DFT results

- elemental sulfur (S) (I4/mmm), P = 1 GPa: rVV10 DOS within ~0.2 eV of E_F 0.349 states/eV per atom, mean Fermi speed 8.255 10⁵ m/s
- AISe (AgInSe2) (R-3m): LDA DOS within ~0.2 eV of E_F 0.363 states/eV per atom, mean Fermi speed 4.249 10⁵ m/s
- FePtPdNi (I-4m2): SOGGA DOS within ~0.2 eV of E_F 0.977 states/eV per atom, mean Fermi speed 2.809 10⁵ m/s, near-E_F spin polarization -46.60 %, maximum local spin moment 3.029 μ_B
- Y2WMoGe2C (Cm): PBEsol DOS within ~0.2 eV of E_F 0.270 states/eV per atom
- Zr2TaSb (P4/mmm): WC DOS within ~0.2 eV of E_F 0.594 states/eV per atom, mean Fermi speed 4.084 10⁵ m/s
- YCuO3 (R-3c), under biaxial strain of +1.6% in the (0001) plane: HSE12s DOS within ~0.2 eV of E_F 0.172 states/eV per atom, energy relative to the unstrained structure 6.206 meV/atom, half-trace of the in-plane stress tensor (compression negative) 5.803 GPa
- WMo2 (P-1), P = 5 GPa: r2SCAN DOS within ~0.2 eV of E_F 0.508 states/eV per atom
- Ba2PtHgN (P4/mmm): LDA DOS within ~0.2 eV of E_F 0.657 states/eV per atom, VRH shear modulus G 27.72 GPa, E_Hill 73.22 GPa, elastic stiffness constant C11 99.19 GPa, elastic stiffness constant C12 25.07 GPa, elastic stiffness constant C13 42.73 GPa
- SrAg2SnSe4 (I-42m): PBEsol DOS within ~0.2 eV of E_F 0.048 states/eV per atom
- AlMo5 (Cmmm), under biaxial strain of -1.5% in the (010) plane: HSE06 DOS within ~0.2 eV of E_F 0.620 states/eV per atom, energy relative to the unstrained structure 7.493 meV/atom, half-trace of the in-plane stress tensor (compression negative) -5.312 GPa
- CuTi (Pm-3m), in the CuZr lattice: WC DOS within ~0.2 eV of E_F 0.859 states/eV per atom, mean Fermi speed 2.801 10⁵ m/s, near-E_F spin polarization 2.76 %, maximum local spin moment 0.634 μ_B
- AgSnAs (R-3m): r2SCAN+rVV10 DOS within ~0.2 eV of E_F 0.263 states/eV per atom
- Nb5Cu (P4/mmm): PBEsol DOS within ~0.2 eV of E_F 0.969 states/eV per atom, VRH shear modulus G 43.20 GPa, E_Hill 120.1 GPa, elastic stiffness constant C11 247.0 GPa, elastic stiffness constant C12 165.7 GPa, elastic stiffness constant C13 136.3 GPa
- NbZrSTe3 (P3m1), in the NbPtSTe3 lattice: HISS DOS within ~0.2 eV of E_F 0.531 states/eV per atom
- Ca2La2Pd2CuAg (Cm), P = 0.5 GPa: HSE06 DOS within ~0.2 eV of E_F 0.562 states/eV per atom
- Ca3Ag2Al (P4/mmm): HISS DOS within ~0.2 eV of E_F 0.515 states/eV per atom
- Ru4CuAl3 (R-3m): TASK DOS within ~0.2 eV of E_F 0.903 states/eV per atom
- MgSn2Bi2 (R-3m): AM05 DOS within ~0.2 eV of E_F 0.357 states/eV per atom, VRH shear modulus G 18.59 GPa, E_Hill 48.76 GPa, elastic stiffness constant C11 72.95 GPa, elastic stiffness constant C12 31.23 GPa, elastic stiffness constant C13 33.64 GPa
- Sc2GeSe (Cmcm): r2SCAN DOS within ~0.2 eV of E_F 0.424 states/eV per atom
- Ni2AgRu4 (Imm2): r2SCAN DOS within ~0.2 eV of E_F 0.933 states/eV per atom
- Zr3Ta2AlC2 (P3m1): r2SCAN DOS within ~0.2 eV of E_F 0.610 states/eV per atom
- Pt2ZnGe2 (P-3m1), P = 4 GPa: PBEsol DOS within ~0.2 eV of E_F 0.425 states/eV per atom
- TiMo4In (F-43m): MS-B86bl DOS within ~0.2 eV of E_F 0.853 states/eV per atom
- Sn4C2TeSe (P-6m2): MS1 DOS within ~0.2 eV of E_F 0.394 states/eV per atom